r²SCAN predicts that the O vacancy paired with a Hf-on-Al substitution in corundum (Al2O3) (energetically preferred configuration in each charge state) (remark: not checked against measurements) has an E(+/0) - E_VBM of 4.62 eV, a pressure coefficient of the (+1/0) transition level relative to the valence band maximum of 7 meV/GPa and a pressure coefficient of the depth of the (+1/0) charge transition level below the conduction band edge of 43 meV/GPa.
r²SCAN predicts that a Be-on-Ga substitution in β-Ga2O3 [C2/m, no. 12] (Ga site with 4 O ligands, mean bond length 1.84 Å, net spin moment 1 μB when the charge is 0 and 0 μB when it is -1) (remark: this method missed its lab check) has an acceptor ionization energy (0/−) of 0.40 eV and an E_CBM - E(0/−) of 2.62 eV.
HSE gives vanadium (V, which isn't a vacancy) on Si's site in 3C-SiC [F-43m] (net spin 1 μB at charge 0 and 2 μB at charge -1) an acceptor ionization energy (0/−) of 2.07 eV and an E_CBM - E(0/−) of 0.16 eV.
HISS gives Bi on Si's site next to C on Si's site in diamond cubic Si [Fd-3m] (net spin 0 μB at charge +1 and 1 μB at charge 0) (remark: this method missed its lab check) an E(+/0) - E_VBM of 0.98 eV and a donor ionization energy (+/0) of 0.44 eV.
DD-r²SCAN predicts that Mg on Si's site next to Ti on Si's site in β-Si3N4 [P63/m] (net spin 1 μB at charge -1 and 0 μB at charge -2) has an E(−/2−) - E_VBM of 1.91 eV and an E_CBM - E(−/2−) of 5.04 eV.
HSE predicts that a Ti-on-Hf substitution paired with a La-on-Zr substitution in ordered Hf0.5Zr0.5O2 [Pc, no. 7] (ordered alloy, lowest-energy configuration for each charge state) (remark: its two charges lie on unlike sites or axes; not checked against measurements) has an E(−/2−) - E_VBM of 3.91 eV, a pressure coefficient of the (-1/-2) transition level relative to the valence band maximum of 20 meV/GPa and a pressure coefficient of the depth of the (-1/-2) charge transition level below the conduction band edge of -9 meV/GPa.
When GaP (F-43m) is measured, the defect level above the valence band is 1.55 eV (for Ni, double acceptor (-/=)). DD-r²SCAN gives a Ni-on-Ga substitution in GaP (energetically preferred configuration in each charge state) (remark: not checked against measurements) an E(−/2−) - E_VBM of 1.71 eV, a pressure coefficient of the (-1/-2) transition level relative to the valence band maximum of -10 meV/GPa and a pressure coefficient of the depth of the (-1/-2) charge transition level below the conduction band edge of -8 meV/GPa.
HSE gives C on O's site next to Sc on Hf's site in HfO2 [Pca21] (in its lowest form at each charge) (remark: not checked against measurements) an E(2+/−) - E_VBM of 3.33 eV, a pressure coefficient of the (+2/-1) transition level relative to the valence band maximum of 4 meV/GPa and a pressure coefficient of the depth of the (+2/-1) charge transition level below the conduction band edge of 4 meV/GPa.
G0W0 from r²SCAN + r²SCAN+rVV10 relaxation energies gives a Sn-on-S substitution in ordered GeSe0.25S0.75 [P-1, no. 2] (atomically ordered alloy, substitution at the 2i Wyckoff site, 3 neighbouring Ge atoms, average site–Ge distance 2.43 Å) (remark: a charge may not be stable; not converged with the cell's size; not checked against measurements) an acceptor ionization energy (0/−) of 0.95 eV and an E(−/2−) - E_VBM of 0.99 eV.
DD-r²SCAN gives a Sn-on-Si substitution paired with a F-on-O substitution in low quartz (SiO2) (energetically preferred configuration in each charge state) (remark: not checked against measurements) an E(+/0) - E_VBM of 5.54 eV, a pressure coefficient of the (+1/0) transition level relative to the valence band maximum of 160 meV/GPa and a pressure coefficient of the depth of the (+1/0) charge transition level below the conduction band edge of -31 meV/GPa.
DD-r²SCAN gives a S-on-N substitution paired with a C-on-B substitution in cubic BN (energetically preferred configuration in each charge state) (remark: the pair may not be bound; not checked against measurements) an E(2+/+) - E_VBM of 4.45 eV, a pressure coefficient of the (+2/+1) transition level relative to the valence band maximum of 7 meV/GPa and a pressure coefficient of the depth of the (+2/+1) charge transition level below the conduction band edge of -3 meV/GPa.
HISS gives an Ir-on-Zr substitution in baddeleyite (ZrO2) (total magnetic moment 1 μB for q = -4 and 0 μB for q = -5) (remark: it has rearranged away from the named sites; one charge is never the lowest (negative U); this method missed its lab check) an E(4−/5−) - E_VBM of 5.22 eV and an E_CBM - E(4−/5−) of 0.92 eV.
r²SCAN gives an added Ni atom in a-In2O3 (cell average, taking the minimum-energy configuration from each cell) (remark: not checked against measurements; a learned potential made the glass; charge or spin leaves the guest in some cells; an electronic state is unsure; a charge between them is left out, as it didn't stay on the guest; inside a band) an E(2+/−) - E_VBM of 1.51 eV.
r²SCAN+rVV10 with HSE06 band edges gives interstitial Cr in 2H-MoTe2 [P63/mmc] (remark: a lower state may be missing; less sure for a partly filled d or f shell) an E(2+/+) - E_VBM of 0.38 eV, an E_CBM - E(2+/+) of 0.81 eV, an E(+/−) - E_VBM of 0.77 eV and an E_CBM - E(+/−) of 0.42 eV.
r²SCAN gives a Mg-on-Al substitution paired with a Be-on-Al substitution in AlN (energetically preferred configuration in each charge state) (remark: its two charges lie on unlike sites or axes; not checked against measurements) an acceptor ionization energy (0/−) of 0.29 eV, a pressure coefficient of the (0/-1) transition level relative to the valence band maximum of -17 meV/GPa and a pressure coefficient of the depth of the (0/-1) charge transition level below the conduction band edge of 59 meV/GPa.
HSE gives a Zn-on-Ga substitution paired with a Fe-on-Ga substitution in GaN (energetically preferred configuration in each charge state) (remark: its two charges lie on unlike sites or axes; not checked against measurements) an acceptor ionization energy (0/−) of 0.70 eV, a pressure coefficient of the (0/-1) transition level relative to the valence band maximum of 6 meV/GPa and a pressure coefficient of the depth of the (0/-1) charge transition level below the conduction band edge of 32 meV/GPa.
HSE gives a Cu-on-Zn substitution paired with an Al-on-Zn substitution in ZnO (energetically preferred configuration in each charge state) (remark: its two charges lie on unlike sites or axes; not checked against measurements) an E(+/0) - E_VBM of 2.32 eV, a pressure coefficient of the (+1/0) transition level relative to the valence band maximum of 4 meV/GPa and a pressure coefficient of the depth of the (+1/0) charge transition level below the conduction band edge of 12 meV/GPa.
HSE predicts that an Ir-on-Y substitution in YAG (Al5Y3O12) [Ia-3d, no. 230] (remark: spin-orbit coupling matters here, and is left out; less sure for a partly filled d or f shell; the host's gap may be too narrow) has an E(2+/+) - E_VBM of 1.24 eV, an E_CBM - E(2+/+) of 5.04 eV, an E(+/0) - E_VBM of 2.80 eV, a donor ionization energy (+/0) of 3.49 eV, an acceptor ionization energy (0/−) of 3.54 eV and an E_CBM - E(0/−) of 2.74 eV.
HSE06 on r²SCAN geometries predicts that an extra Ag atom in organosilicate glass (SiCOH) with CH2 as a quarter of its bridges (cell average, taking the minimum-energy configuration from each cell) (remark: not checked against measurements; the glass is a bond-switching model) has an E(+/0) - E_VBM of 3.63 eV and an acceptor ionization energy (0/−) of 4.19 eV.
r²SCAN+rVV10 gives platinum adatom on free-standing single-layer 1T-ZrSe2 (remark: depends on the cell's size; the carrier is lower when delocalised; such values missed their lab check) an E(2+/0) - E_VBM of -0.38 eV, an E_CBM - E(2+/0) of 1.22 eV and an absolute (+2/0) transition level (vacuum level = 0) of -6.37 eV.
HISS predicts that an Ir-on-Si substitution in zincblende Si0.5Ge0.5 (ordered alloy, total magnetic moment 0 μB for q = +1 and 1 μB for q = 0) (remark: this method missed its lab check) has an E(+/0) - E_VBM of 0.62 eV and a donor ionization energy (+/0) of 0.73 eV.
DD-RSH-CAM gives a Br-on-Sb substitution in ordered AlSb0.5As0.5 [P-4m2, no. 115] (chemically ordered alloy) (remark: spin-orbit coupling matters here, and is left out) an E(2+/0) - E_VBM of 0.83 eV and an E_CBM - E(2+/0) of 0.59 eV.
DD-r²SCAN predicts that the As vacancy paired with a Sn-on-Ga substitution in GaAs (spin magnetic moments of 1 and 0 μB in charge states +1 and 0, respectively, metastable in charge state +1) (remark: one charge is never the lowest (negative U)) has an E(+/0) - E_VBM of 0.51 eV and a donor ionization energy (+/0) of 0.84 eV.
DD-r²SCAN gives a Ni-on-Ge substitution in rutile GeO2 [P42/mnm, no. 136] (total magnetic moment 1 μB for q = -1 and 2 μB for q = -2) an E(−/2−) - E_VBM of 2.42 eV and an E_CBM - E(−/2−) of 2.58 eV.
DD-r²SCAN predicts that an Y-on-Hf substitution paired with a B-on-Si substitution in zircon-type HfSiO4 (energetically preferred configuration in each charge state) (remark: not checked against measurements) has an acceptor ionization energy (0/−) of 2.10 eV, a pressure coefficient of the (0/-1) transition level relative to the valence band maximum of -16 meV/GPa and a pressure coefficient of the depth of the (0/-1) charge transition level below the conduction band edge of 40 meV/GPa.
r²SCAN+rVV10 on r²SCAN geometries predicts that an added Rh atom in a-GeS2 (cell average, taking the minimum-energy configuration from each cell) (remark: not checked against measurements; a learned potential made the glass; the guest binds to a flaw of the glass in some cells; an electronic state is unsure; charge or spin leaves the guest in some cells; inside a band) has an E(3+/2+) - E_VBM of -0.59 eV and an E(2+/+) - E_VBM of -0.50 eV.
PBEsol on r²SCAN geometries predicts that an added Co atom in a-ZrSiO4 (cell average, taking the minimum-energy configuration from each cell) (remark: not checked against measurements; a learned potential made the glass; this method may prefer other sites; an electronic state is unsure) has an acceptor ionization energy (0/−) of 3.48 eV.
HSE predicts that Sr on Zr's site in PbZrO3 [Pbam] (remark: the host's gap is unsure) has an E(0/2−) - E_VBM of 0.78 eV and an E_CBM - E(0/2−) of 3.15 eV.
HSE predicts that Al on C's site in Si2CN4 [Aea2] (remark: the carriers may be the host's own; a charge may not be stable; the host's gap may be too narrow; not checked against measurements) has an E(−/3−) - E_VBM of 4.52 eV and an E_CBM - E(−/3−) of 1.26 eV.
r²SCAN+rVV10 with HSE06 band edges + a hydrogenic model with r²SCAN's band mass predicts that I on As's site in In3AlAs4 [P-43m] (an ordered alloy) (remark: spin-orbit coupling matters here, and is left out) has an E(2+/+) - E_VBM of 1.01 eV, an E_CBM - E(2+/+) of 0.02 eV, an E(+/0) - E_VBM of 1.03 eV and a donor ionization energy (+/0) of 0.00 eV.
r²SCAN with HSE06 band edges + a hydrogenic model with r²SCAN's band mass predicts that a Be-on-Al substitution in luzonite-type Ga0.75Al0.25As (chemically ordered alloy) (remark: this method missed its lab check) has an acceptor ionization energy (0/−) of 0.04 eV and an E_CBM - E(0/−) of 1.63 eV.
G0W0 from r²SCAN + r²SCAN+rVV10 relaxation energies gives a B-on-Te substitution in tellurobismuthite (Bi2Te3) (at the 6c lattice site, which has 3 bismuth and 2 tellurium atoms as neighbours (mean distance 3.36 Å)) (remark: spin-orbit coupling matters here, and is left out; an unsure finite-size correction; not converged with the cell's size; not checked against measurements) an E(5+/4+) - E_VBM of 0.34 eV.